| compound | symmetry | functional | remark | energy of mixing from In3P2As and In3P2Sb in the I-4m2 structure [meV/atom] |
|---|---|---|---|---|
| In6P4SbAs | C222, no. 21 | DFT (LDA) | doubtful: it includes the strain energy of another functional's geometry | 1.952 |